Computed values

* SiMeCl3 adsorbed on Si(100)-(2×1), with one OH and one H on each dimer, and every OH on the same side of the row, 0.85 intact molecules per nm²: r2SCAN+rVV10 (remark: the clean slab may have lower forms) net Bader charge on the adsorbate 0.01 e, vacuum level shift on adsorption 0.05 eV
* free-standing GaTe monolayer with Al at the Ga site: HSE06 most stable charge with Fermi level in mid gap 0.00 e, only stable charge 0.00 e
* elementary step Al(CH3)BrCl* → AlBrCl* + CH3* on Al3Sc(111) with mixed Al/Sc termination: r2SCAN+rVV10//rev-vdW-DF2 (remark: the same calculation in rev-vdW-DF2 missed its lab check) activation barrier from the adsorbed reactant 0.84 eV, energy of the transition state relative to the gas-phase reactant -1.08 eV
* ordered PbZr0.5Ti0.5O3 in R3m, No. 160, Cu substituting for Pb, substitutional 3a site bonded to 9 O, mean bond length at the site 2.77 Å, atoms exchanged with the pure elemental phases: r2SCAN with HSE06 band edges (remark: not checked against measurements) formation energy with Fermi level in mid gap 1.89 eV, most stable charge with Fermi level in mid gap 0.00 e
* gas-phase abstraction Ir(MeCp)(cod) + OH → Ir(cyclo[C(CH2)CHCHCHCH])(cod) + H2O, cod: 1,5-cyclooctadiene: PW6B95-D3(BJ)//ωB97X-D3(BJ) (remark: the same calculation in ωB97M-V missed its lab check on transition metals' reaction enthalpies) reaction enthalpy at 298 K -110.7 kJ/mol
* second intermediate in the aqueous cleavage of the Si-O bond of Si(OSiH3)3-OH (a cluster model of SiO2) by HF2⁻ with NH4⁺, 3 further explicit waters, etchant at 1 mol/L, its parts already together, associative path; at this point: adduct: B3LYP-D4/C-PCM Si-O distance (bond to the leaving group) 1.835 Å, Si-F distance (new bond) 1.736 Å, angle between the new bond and the bond to the leaving group 178 degrees
* gaseous N,N'-dimethyl-2,4-pentanediimine (enamine) (Hnacnac), C atom (bonded to 3 H and N; C-N 1.44 Å), isolated molecule: HSE06 ΔSCF on r2SCAN+rVV10 geometries core-level C 1s binding energy (from the vacuum level, calibrated to one measured line) 291.59 eV, core-level C 1s binding-energy shift (relative to C bonded to 4 H in gaseous CH4) 0.75 eV
* amorphous In-Ga-Zn-O (In:Ga:Zn = 1:3:6), O atom (neighbours Zn at 1.91 Å (which has 4 O), Zn at 1.98 Å (4 O), Zn at 1.99 Å (4 O), Zn at 2.08 Å (5 O)), quenched structure 1, no defects, broadening of 1 eV, energy axis shifted so the ZnO peak matches experiment: LAK with a full core hole on r2SCAN geometries (remark: not checked against measurements; a learned potential made the glass) peak cross-section of the O K-edge absorption (the only peak) 1.00 Mb
* elementary step SiH4* → SiH3* + H* on Si-terminated MoSi2(10-11) (hexagonal phase): r2SCAN+rVV10//rev-vdW-DF2 (remark: not checked against measurements) reaction energy (each species adsorbed separately) -1.26 eV
* uncovered (111) face of copper, surface Cu atom (bonded to 9 Cu, and to C of the adsorbate; level with the adsorbate-free surface's top heavy atom; one of 3 alike) beside reacted (3-dimethylaminopropyl)dimethylindium (split into C6H15InN (on Cu) and CH3 (on Cu)), surface coverage 1.14 nm⁻²: r2SCAN+rVV10 (remark: other products may be lower) shortest bond length Cu-Cu 2.51 Å, longest bond length Cu-Cu 2.55 Å, bond length Cu-C (to the adsorbate) 2.22 Å
* amorphous TiO2 surface bearing 4.1 OH groups per nm², H2O adsorbed on a full inhibitor layer of acetic acid (bound by AcOH + OH* → C2H3O2* + H2O; 4.1 per nm²), surface cell area 1.46 nm²: transition-state theory on r2SCAN+rVV10 (remark: this method missed its lab check on layers' densities and losses; includes a rearrangement of the surface; one patch of a glass that a learned potential made) Arrhenius activation energy of molecular desorption (250 °C) 0.67 eV, log10 of the prefactor of molecular desorption in s⁻¹ (250 °C) 17.4, log10 of the rate constant of molecular desorption in s⁻¹ (150 °C) 9.4, log10 of the rate constant of molecular desorption in s⁻¹ (250 °C) 10.9, log10 of the rate constant of molecular desorption in s⁻¹ (350 °C) 11.9, log10 of the rate constant of molecular desorption in s⁻¹ (450 °C) 12.7
* reaction in water with H2O and Sn(OH)3(OSnF(OH)2) as reactants and SnF(OH)3 and Sn(OH)4 as products, 1 M in pure H2O, no dissociation, no explicit solvent waters: LC-ωPBE-D3(BJ)/SMD//B3LYP-D4 (remark: checked against only a few measurements) Gibbs energy of reaction at 25 °C -7.5 kJ/mol
* Ni5Al3 in Cmmm, Cl on Ni's site, the 2a Ni site, with the a axis shorter than b: RPBE + defect scattering theory (remark: not checked against measurements) residual resistivity in the dilute limit (averaged over directions) 40.1 μΩ cm per at.%
* amorphous-phase In2O3, O atom (bonded to 3 In; 3.08 Å from the defect) at an O vacancy holding one H (charge -1; as H on metal; the missing O was bonded to 3 In; nearest metals In at 1.4 Å, In at 1.9 Å, In at 2.3 Å, In at 3.1 Å and In at 3.8 Å): r²SCAN (remark: such values missed their lab check; a learned potential made the glass; metals trap two of the electrons, and in HSE06 such forms are almost never as stable as charge +1) quadrupole coupling C_Q of ¹⁷O 3.77 MHz, field-gradient asymmetry η 0.51
* the gas-phase reaction SeHMe → SeMe + H: CCSD(T)//PBE0-D3(BJ) bond dissociation enthalpy at 298 K 315.8 kJ/mol
* w-CoO(0001) with a bridging OH density of 5.7 × 10¹⁴ cm⁻² (Co native oxide model), reaction MoCl5 → MoCl4* + Cl* at a full inhibitor layer of acetylacetone (enol) (bound by Hacac + OH* → C5H7O2* + H2O; 2.8 per nm²), 1.40 nm² supercell, gas pressure 10 Pa: transition-state theory on r2SCAN+rVV10 (remark: not checked against measurements; a higher saddle may lie on the way; from a constrained structure, not a true saddle; its electronic state is in doubt; with estimated vibrations) Arrhenius activation energy of the reaction from the adsorbed state (400 °C) 0.66 eV, log10 of the prefactor of the reaction from the adsorbed state in s⁻¹ (400 °C) 13.2, log10 of the rate constant of the reaction from the adsorbed state in s⁻¹ (400 °C) 8.3, log10 of the forward rate per site in s⁻¹, ignoring the reverse reaction (400 °C) 4.1
* hydroxylated α-cristobalite SiO2(101) (single silanols, 4.9 OH/nm²), O atom (in C8H19MoN2O; bonded to H and Mo; accepting an H bond from O) of the adsorbed product of the step O-Mo(NtBu)2(NMe2)* + H2O → O-Mo(NtBu)2(OH)* + HNMe2 (earlier: Mo(NtBu)2(NMe2)2 binds at O-H and loses NMe2 as HNMe2), surface coverage 0.61 nm⁻²: HSE06 ΔSCF on r2SCAN+rVV10 geometries (remark: not checked against measurements; the product may have lower forms) core-level O 1s binding-energy shift (relative to O bonded to 2 H in gaseous H2O) -2.18 eV
* clean (0001) facet of Co, bis(ethylcyclopentadienyl)ruthenium adsorbed on a full inhibitor layer of ethanol (bound by EtOH → C2H5O* + ½ H2; 5.4 per nm²), less one molecule per cell,, 1.47 nm² supercell, gas pressure 10 Pa: transition-state theory on optB88-vdW//r2SCAN+rVV10 (remark: not checked against measurements; the reference layer relaxed to a lower form; with estimated vibrations) log10 of the equilibrium fractional coverage by the intact molecule, ignoring reactions (250 °C) -7.7
* WSi2 in I4/mmm, Au migration by the vacancy mechanism, on Si's site, paired with a vacancy of Si, rich limits set by the pure elements or spontaneous vacancies, ignoring other compounds: RPBE on r2SCAN geometries (remark: the same calculation in r2SCAN missed its lab check; may not be converged with the cell's size; diffusion in real samples may be far faster) activation energy of diffusion with equilibrium vacancies (W-rich) 2.13 eV, activation energy of diffusion with equilibrium vacancies (Si-rich) 2.58 eV
* SiH3SiH2* dissociation to SiH3* + SiH2* on Si-precovered CoSi(100) (Co/Si termination, 12.8 Si adatoms nm⁻²), supercell area of 1.17 nm²: harmonic transition-state theory on optB88-vdW//rev-vdW-DF2 (remark: the same calculation in rev-vdW-DF2 missed its lab check on clean surfaces' barriers) log10 of the forward rate constant in s⁻¹ (200 °C) 0.6, log10 of the forward rate constant in s⁻¹ (300 °C) 2.6, log10 of the forward rate constant in s⁻¹ (400 °C) 4.0, log10 of the backward rate constant in s⁻¹ (300 °C, per site at unit coverages) 1.2
* 4H-carborundum, interstitial H next to interstitial H, 4H polytype, charge -1, spin 1/2, about C1 symmetry, nucleus: Si with 4 C at 1.89 to 1.90 Å and 1 H at 1.90 Å, 1.9 Å from the atom with the most spin: HSE06 (remark: this charge is never the stable one) net spin on the atom (in its Voronoi cell) 0.017 electrons, net s spin on the atom (in its PAW sphere) 0.005 electrons, net p spin on the atom (in its PAW sphere) -0.004 electrons, net d spin on the atom (in its PAW sphere) 0.014 electrons
* H* on Rh(111) with 7.0 pre-adsorbed Cl* per nm², supercell area of 1.01 nm²: rev-vdW-DF2 (remark: this method missed its lab check on clean surfaces) formation energy (against H2(g)) -0.24 eV, change in adsorption energy from the clean surface (positive if weaker) 0.28 eV
* Si–N bond cleavage in Si(NH2)3-N(CH3)2 (a cluster model of SiCN) by HF in aqueous solution, 3 extra explicit H2O, [etchant] = 1 M, associative pathway: B3LYP-D4/C-PCM (remark: this method missed its lab check; ωB97M-V's Si-N barriers are far below those from measured etch rates) Gibbs energy rise at 25 °C (between the two points that set ωB97M-V's barrier) 37.3 kJ/mol
* surface reaction CH3CHNHCH3* → CH3CNHCH3* + H* on the Ni-terminated δ-Ni2Si(100) surface (axes b < a < c): harmonic transition-state theory on r2SCAN+rVV10//rev-vdW-DF2 (remark: the same calculation in rev-vdW-DF2 missed its lab check on barriers) log10 of the forward rate constant in s⁻¹ (200 °C) 7.0, log10 of the forward rate constant in s⁻¹ (300 °C) 8.2, log10 of the forward rate constant in s⁻¹ (400 °C) 9.1, log10 of the backward rate constant in s⁻¹ (300 °C, per site at unit coverages) 8.6
* a-WO3 with 4.1 OH/nm² (W native oxide model), butanethiol adsorbed, surface cell area 1.46 nm²: transition-state theory on ωB97M-V//r2SCAN+rVV10 (remark: not checked against measurements; one patch of a glass that a learned potential made) Arrhenius activation energy of molecular desorption (250 °C) 0.74 eV, log10 of the rate constant of molecular desorption in s⁻¹ (150 °C) 8.4, log10 of the rate constant of molecular desorption in s⁻¹ (250 °C) 10.1, log10 of the rate constant of molecular desorption in s⁻¹ (350 °C) 11.3, log10 of the rate constant of molecular desorption in s⁻¹ (450 °C) 12.0
* rock-salt AlN doped with 8.33 at.% Cr (cation basis), no applied stress, one SQS realization with cell contents Al44Cr4N48: r2SCAN+rVV10 (remark: an electronic state is unsure) volume per cation site 16.56 Å³, net spin moment of the cell (from a start with parallel spins) 12 μB
* helium–yttrium neutral-atom pair in isolation, zero of energy at infinitely separated atoms, lowest electronic state obtained: scalar-relativistic CCSD(T) (remark: not checked against measurements) interaction energy (3.5 Å apart) 0.055 eV
* amorphous In-Ga-Zn-O (In:Ga:Zn = 4:1:1), O atom (bonded to 2 In and 1 Zn; 3.60 Å from the defect) at interstitial H (charge -1; as a hydroxyl; nearest metals Zn at 2.3 Å, Ga at 2.5 Å, In at 2.5 Å, Zn at 2.7 Å and Ga at 2.8 Å): r²SCAN (remark: such values missed their lab check; a learned potential made the glass; it may ionize in a larger cell; metals trap two of the electrons, and in HSE06 such forms are almost never as stable as charge +1) quadrupole coupling C_Q of ¹⁷O 4.07 MHz, field-gradient asymmetry η 0.36
* short-circuited NiSi2(001)/AlN(0001)/NiSi2(001) capacitor with a wurtzite film and Si-terminated electrodes, CaF₂-structure NiSi2 strained onto a film of 8 cation planes, atomically abrupt contacts, single-domain state: PBEsol on r2SCAN+rVV10 geometries (remark: not checked against measurements; an electrode reconstructed) out-of-plane electric field in the film (negative if it opposes the polarization) 3.8 MV/cm
* elementary step NH3(ad) → NH2(ad) + H(ad) on acac-modified Ir(111) (ligand density 3.1 nm⁻²), 1.61 nm² cell, acac: acetylacetonate: r2SCAN+rVV10//rev-vdW-DF2 (remark: the same calculation in rev-vdW-DF2 missed its lab check on clean surfaces' barriers; the layer has a lower arrangement that the search missed; the layer rearranges into a lower form than its reference; the search may have missed a lower arrangement of the layer) energy of the transition state relative to the gas-phase reactant 0.30 eV
* HF(ads) on surface-fluorinated monoclinic-phase HfO2(-111) with 18.3 F per 100 Å², 0.76 intact molecules per nm²: r2SCAN+rVV10 (remark: the surface is metastable, as it has a lower form; a bond of the surface opens) net Bader charge on the adsorbate 0.00 e, vacuum level shift on adsorption 0.10 eV
* gas-phase reaction SiHCl3 + HF → SiHFCl2 + HCl: r2SCAN-D4//PBE0-D3(BJ) reaction enthalpy at 298 K -51.1 kJ/mol